Simulation summary

harmonic transition-state theory on optB88-vdW//rev-vdW-DF2 run on H transfer from adsorbed EtCpH to the Mo(110) surface to form adsorbed EtCp, EtCpH: 1-ethylcyclopentadiene (remark: the same calculation in rev-vdW-DF2 missed its lab check on barriers) finished: log10(kf/s⁻¹) at 200 °C = 11.0, log10(kf/s⁻¹) at 300 °C = 11.4, log10(kf/s⁻¹) at 400 °C = 11.6, log10 of the reverse rate constant in s⁻¹ at 300 °C, per site at unit coverages = 4.0, reactive sticking coefficient at 300 °C (log10) = 0.0
harmonic transition-state theory on r2SCAN+rVV10//rev-vdW-DF2 run on reaction Ir(acac)2* + O* → Ir(acac)* + CH3C(O)2CHC(CH3)O* on Ir(211), acac: acetylacetonate (remark: the same calculation in rev-vdW-DF2 missed its lab check on barriers; the barrier may be far too high, as the path may not begin at the reactant's lowest pose) finished: log10 k_fwd (s⁻¹ per site, unit coverages) at 200 °C = -12.0, log10 k_fwd (s⁻¹ per site, unit coverages) at 300 °C = -7.6, log10 k_fwd (s⁻¹ per site, unit coverages) at 400 °C = -4.6, log10 of the reverse rate constant in s⁻¹ at 300 °C, per site at unit coverages = 0.6
harmonic transition-state theory on rev-vdW-DF2 run on Ru(C2H5)* → Ru(C2H4)* + H* on Ru(10-11) (remark: this method missed its lab check on barriers; the barrier may be too low, as DFT didn't follow the whole path) finished: log10(kf/s⁻¹) at 200 °C = 10.3, log10(kf/s⁻¹) at 300 °C = 10.6, log10(kf/s⁻¹) at 400 °C = 10.9, log10 of the reverse rate constant in s⁻¹ at 300 °C, per site at unit coverages = 7.6
harmonic transition-state theory on optB88-vdW//rev-vdW-DF2 run on the reaction Ta((CH3)3CN)(N(CH3)2)2(NH)* → Ta((CH3)3CN)(N(CH3)2)2N* + H* on N-terminated ε-TaN(10-11) (remark: the same calculation in rev-vdW-DF2 missed its lab check on barriers) finished: log10(kf/s⁻¹) at 200 °C = 3.7, log10(kf/s⁻¹) at 300 °C = 5.2, log10(kf/s⁻¹) at 400 °C = 6.2, log10 of the reverse rate constant in s⁻¹ at 300 °C, per site at unit coverages = -4.9
harmonic transition-state theory on optB88-vdW//rev-vdW-DF2 run on CH3C(C)CH* → CH3CC* + CH* on Si-terminated Mo3Si(110) (remark: the same calculation in rev-vdW-DF2 missed its lab check on barriers) finished: log10(kf/s⁻¹) at 200 °C = -2.6, log10(kf/s⁻¹) at 300 °C = 0.2, log10(kf/s⁻¹) at 400 °C = 2.2, log10 of the reverse rate constant in s⁻¹ at 300 °C, per site at unit coverages = 8.2
harmonic transition-state theory on rev-vdW-DF2 run on reaction RhCp(CO)2* + H* → Rh(CO)2* + CpH* on Rh(111) (remark: this method missed its lab check on barriers; the path may rise further; only an estimate, as no saddle converged) finished: log10 k_fwd (s⁻¹ per site, unit coverages) at 200 °C = 8.2, log10 k_fwd (s⁻¹ per site, unit coverages) at 300 °C = 8.9, log10 k_fwd (s⁻¹ per site, unit coverages) at 400 °C = 9.4, log10 of the reverse rate constant in s⁻¹ at 300 °C, per site at unit coverages = 8.8
harmonic transition-state theory on optB88-vdW//rev-vdW-DF2 run on the reaction SiHN(C(CH3)(NCH3))(CH3)* → SiN(C(CH3)(NCH3))(CH3)* + H* on Co(0001) (remark: the same calculation in rev-vdW-DF2 missed its lab check on barriers) finished: log10(kf/s⁻¹) at 200 °C = 8.8, log10(kf/s⁻¹) at 300 °C = 9.5, log10(kf/s⁻¹) at 400 °C = 10.0, log10 of the reverse rate constant in s⁻¹ at 300 °C, per site at unit coverages = 7.6
harmonic transition-state theory on optB88-vdW//rev-vdW-DF2 run on HCHO* → CH2* + O* on W(110) (remark: the same calculation in rev-vdW-DF2 missed its lab check on barriers) finished: log10(kf/s⁻¹) at 200 °C = 10.4, log10(kf/s⁻¹) at 300 °C = 10.9, log10(kf/s⁻¹) at 400 °C = 11.3, log10 of the reverse rate constant in s⁻¹ at 300 °C, per site at unit coverages = -4.6, reactive sticking coefficient at 300 °C (log10) = 0.0
harmonic transition-state theory on rev-vdW-DF2 run on decomposition of surface-bound SiH3N(CH3)2 to surface-bound N(CH3)2 and SiH3 on silicon-terminated C54-TiSi2(111) (remark: this method missed its lab check on barriers; only an estimate, as no saddle converged) finished: log10(kf/s⁻¹) at 200 °C = 8.8, log10(kf/s⁻¹) at 300 °C = 9.5, log10(kf/s⁻¹) at 400 °C = 9.9, log10 of the reverse rate constant in s⁻¹ at 300 °C, per site at unit coverages = 9.1, reactive sticking coefficient at 300 °C (log10) = -0.3
harmonic transition-state theory on optB88-vdW//rev-vdW-DF2 run on the reaction SiBr3CH3* → SiBr3* + CH3* on Si-terminated tetragonal MoSi2(112) (remark: the same calculation in rev-vdW-DF2 missed its lab check on barriers) finished: log10(kf/s⁻¹) at 200 °C = -2.9, log10(kf/s⁻¹) at 300 °C = -0.1, log10(kf/s⁻¹) at 400 °C = 1.9, log10 of the reverse rate constant in s⁻¹ at 300 °C, per site at unit coverages = -10.6, reactive sticking coefficient at 300 °C (log10) = -11.7